Within GFN1-xTB (tight binding), Ti3SeS2 (P-6m2) (-0.5% uniaxial strain along [0001]) is found to have a cell volume per atom of 16.5 Å³/atom.

A sheet of ZrSSe (+2% biaxial strain in its plane) was studied in PET-OMat-S (machine-learned potential), where its E_strained − E_unstrained equals 7.699 meV atom⁻¹ and its average in-plane stress (tensile positive) equals 1.474 N/m.

Within DFT (PBE), MnIr2Au (Pmm2) (on the lattice of MnCo2Au) is found to have a density of states N(E) averaged over approximately E_F ± 0.2 eV of 0.988 states/eV per atom, a Fermi-surface average of v_F of 2.010 10⁵ m/s, a spin polarization near the Fermi level of -0.24 % and a highest spin magnetic moment among all atomic sites of 3.016 μ_B.

Within DFT (PBE), an isolated sheet of WReS3Se (uniaxially strained in-plane by -3%, normal to a shortest lattice vector) is found to have a density of states N(E) averaged over approximately E_F ± 0.2 eV of 0.607 states/eV per atom, an E_strained − E_unstrained of 8.054 meV atom⁻¹ and a uniaxial stress (tension positive) of -2.203 N/m.

Within DFT (PBE), MgSe (P63mc) (remark: without LO-TO splitting) is found to have a maximum zone-center phonon frequency (no LO-TO splitting) of 321 cm-1.

ordered SbAsSe1.5Te1.5 (Pm) (+2.4% uniaxial strain parallel to [100]) was studied in PBE+D3(BJ), where its E_strained − E_unstrained equals 1.476 meV atom⁻¹ and its longitudinal stress in uniaxial tension (+) or compression (−) equals 0.703 GPa.

Within PET-OMat-S (machine-learned potential), LaScIr4 (F-43m) is found to have a Voigt–Reuss–Hill shear modulus of 60.14 GPa, a Young's modulus (Voigt–Reuss–Hill average) of 163.0 GPa, a single-crystal elastic constant C11 of 248.6 GPa, a single-crystal elastic constant C12 of 157.2 GPa and a single-crystal elastic constant C44 of 72.26 GPa.

Co6CrO8 (P-1) was studied in r2SCAN meta-GGA, where its net spin moment equals 1.34 μB per atom.

KNi2Se2 (I4/mmm) was studied in DFT (PBEsol) (remark: without LO-TO splitting), where its maximum zone-center phonon frequency (no LO-TO splitting) equals 234 cm-1.

ordered SrTi0.5Hf0.5O3 (P4/mmm) was studied in SevenNet-l3i5 (machine-learned potential), where its E_f equals -3.24 eV/atom.

Within DFT-LDA, CsKMoF6 (F-43m) (+2.4% uniaxial strain parallel to [111]) is found to have a cell volume per atom of 17.0 Å³/atom.

Within DFT (PBE), ordered InGa0.5Al0.5Se3 (P-6m2) is found to have a D_calc of 5.220 g/cm^3, an average nearest-neighbor distance ⟨d_NN⟩ of 2.606 Å, a lattice parameter along the a axis of 4.235 Å, a unit cell dimension c of 16.39 Å and an average first-shell bond length around the Se site of 2.643 Å.

Mn3Co3In2N2 (Pmmm) was studied in MACE-MPA-0 (machine-learned potential) (remark: without LO-TO splitting), where its maximum zone-center phonon frequency (no LO-TO splitting) equals 439 cm-1.

Within DFT (PBE), Li6CdO4 (P42/nmc) (with the lattice vectors of Li6ZnO4) is found to have a calculated E_gap of 3.15 eV.

Ag3In3SnSb (Pmm2) (+1.2% uniaxial strain parallel to [010]) was studied in vdW-DF-cx, where its density of states N(E) averaged over approximately E_F ± 0.2 eV equals 0.370 states/eV per atom.

MgZn4O5 (R-3m) was studied in PBE+D3(BJ), where its calculated E_gap equals 1.34 eV. Measurements on Zn0.8Mg0.2O (alloy, wurtzite, P63mc) find an optical gap of 3.75 eV (film, 300 K, nominal composition, Mg fraction 0.1725 by EDX, Tauc plot of absorption).

Within r2SCAN meta-GGA, Hg3Te2S (P-3m1) is found to have a cell volume per atom of 25.9 Å³/atom.

ZnScGaO4 (R3m) was studied in DFT (PBEsol), where its D_calc equals 5.135 g/cm^3, its average nearest-neighbor distance ⟨d_NN⟩ equals 1.965 Å, its lattice parameter along the a axis equals 3.274 Å, its unit cell dimension c equals 25.51 Å and its average nearest-neighbor distance at the 4-coordinate Zn site equals 1.981 Å.

Within PBE+U, AgCr5O8 (Pmna) is found to have a cell volume per atom of 11.4 Å³/atom.

Janus SnSSe was studied in rVV10, where its D_calc equals 5.029 g/cm^3, its average nearest-neighbor distance ⟨d_NN⟩ equals 2.691 Å, its lattice parameter along the a axis equals 3.837 Å, its unit cell dimension c equals 5.950 Å and its average nearest-neighbor distance at the 6-coordinate Sn site equals 2.705 Å.

Within DFT (PBEsol), an isolated sheet of ZrNbSe2Te2 is found to have an E_f of -0.82 eV/atom.

Pb2TiRuO6 (P4/mmm) was studied in SevenNet-0 (machine-learned potential), where its Voigt–Reuss–Hill shear modulus equals 66.25 GPa, its Young's modulus (Voigt–Reuss–Hill average) equals 175.8 GPa, its single-crystal elastic constant C11 equals 264.0 GPa, its single-crystal elastic constant C12 equals 131.7 GPa, its single-crystal elastic constant C13 equals 124.1 GPa and its single-crystal elastic constant C33 equals 237.6 GPa.

Within DFT (PBE), ordered PdSe0.5Te0.5 (P-6m2) (biaxially strained by -2% in the (0001) plane) is found to have a density of states N(E) averaged over approximately E_F ± 0.2 eV of 0.539 states/eV per atom, an E_strained − E_unstrained of 6.955 meV atom⁻¹ and an average in-plane stress (tensile positive) of -2.694 GPa.

Within MACE-MPA-0 (machine-learned potential), V5P4Br4 (Cm) is found to have an E_f of -0.48 eV/atom.